DFT results

| compound | symmetry | system | theory | remark | result |
|---|---|---|---|---|---|
| La2YScO6(010) surface | P21/c | 8.9 Å thick film | DFT-PBEsol | - | surface formation energy 1.1 J/m2 |
| SrAu11Cu | P-1 | neutral vacancy on the Au sublattice (V_Au) (next to 9 Au and 1 Cu), 26 atoms/cell | DFT-PBEsol | doubtful | near-Fermi-level density of states (DOS, window half-width ≈ 0.4 eV) 0.278 states/eV per atom |
| KCNSe | P21/c | (010) surface, 7.5 Å film | HSE12 | - | ionization energy 6.3 eV |
| LaYRu2Si2 | P4mm | Zr atom occupying an Y lattice site (Zr_Y), substitution level 1/4 | DFT-PBEsol | - | unit-cell parameter a 4.164 angstrom; lattice constant c 6.790 angstrom; average distance from the impurity site to the 10 nearest atoms 2.990 angstrom; volumetric strain based on volume per atom -0.890 % |
| Cu7Zn2 | P-62m | - | MACE-MPA-0 (machine-learned potential) | - | elastic constant C44 23.63 GPa; Poisson's ratio from the Hill-averaged bulk and shear moduli 0.355; polycrystalline longitudinal elastic wave velocity vl 4.524 km/s; transverse sound velocity vt of the polycrystalline aggregate 2.145 km/s; Debye temperature ΘD from the average sound velocity 309.3 K |
| Nb2W2O11 | R-3m | sheet, 1 layer | PET-OMat-S+D3(BJ) (machine-learned potential) | - | cleavage energy 0.4 J/m2 |
| SrSn5Te6(010) surface | C2/m | 13.5 Å thick film | DFT-r2SCAN | - | surface formation energy 0.3 J/m2 |
| Cd2HgC3N6 | C2/m | - | DFT-HSE06 | - | mean atomic volume 14 Å³/atom |
| Pt5PdTe12 | C2/m | - | rVV10 | - | near-Fermi-level density of states (DOS, window half-width ≈ 0.4 eV) 0.419 states/eV per atom |
| Y3Sc2In3N8 | Cm | neutral vacancy on the N sublattice (V_N) (site 8 of 8), 32 atoms per supercell, pure elements as reference | DFT-r2SCAN | - | formation energy E_f 2.8 eV |
| VIn2AlO6 | R3 | - | EV93 | - | largest single-site spin moment (m_max) 1.850 Bohr magnetons |
| Ca2PtP(010) surface | Amm2 | 6.4 Å thick film | DFT-r2SCAN | - | surface formation energy 0.9 J/m2 |
| In6P5As | Pm | neutral As-on-P antisite (As_P) (site 3 of 5), 24 atoms per supercell, pure elements as reference | DFT (LDA) | doubtful: it includes the strain energy of another functional's geometry | formation energy E_f 0.0 eV |
| LaRhSn2(001) surface | Cmcm | 9.2 Å thick film | rev-vdW-DF2 | doubtful: it includes the strain energy of another functional's geometry | surface formation energy 0.9 J/m2 |
| stannite Cu2CdSnS4 | I-42m | Ge substituting for S, 1 in 16 | DFT-HSE06 | doubtful | cell spin magnetic moment 0.000 Bohr magnetons; largest single-site spin moment (m_max) 0.000 Bohr magnetons |
| CaNi5 | P6/mmm | neutral vacancy on the Ca sublattice (V_Ca), 36 atoms/cell | HISS | - | near-Fermi-level density of states (DOS, window half-width ≈ 0.4 eV) 0.230 states/eV per atom; spin polarization near the Fermi level -17.88 %; cell spin magnetic moment 21.7 Bohr magnetons; largest single-site spin moment (m_max) 0.904 Bohr magnetons |
| Mg2Hf2Ti | I4/mmm | Li substituting for Mg, 1 in 10 | r2SCAN+SOC | - | near-Fermi-level density of states (DOS, window half-width ≈ 0.4 eV) 0.764 states/eV per atom |
| Co2NiGa3 | P-3m1 | - | DFT-r2SCAN | doubtful; without LO-TO splitting | highest Γ-point phonon frequency 250 cm-1 |
| RbBS2(10-11) surface | R-3c | 11.2 Å thick film | DFT-HSE06 | - | computed Eg 3.5 eV |
| La3Cu2Zn | P4/mmm | - | r2SCAN+D4+SOC | doubtful: it includes the strain energy of another functional's geometry | enthalpy of formation -0.2 eV per atom |
| Sc2Pd2Ga | Immm | (100) surface, 8.5 Å film | HISS | - | near-Fermi-level density of states (DOS, window half-width ≈ 0.2 eV) 0.488 states/eV per atom |
| Ti2W2C3(001) surface | C2/m | 15.4 Å thick film | DFT-PBEsol | - | surface formation energy 3.0 J/m2 |
| In5AlP4As2 | Pm | Te atom occupying a P lattice site (Te_P) (site 3 of 4), substitution level 1/16 | SG4 | doubtful: it includes the strain energy of another functional's geometry | substitution energy 0.6 eV |
| PtBi2 | Pnnm | - | vdW-DF-cx | doubtful: it includes the strain energy of another functional's geometry | enthalpy of formation -0.1 eV per atom |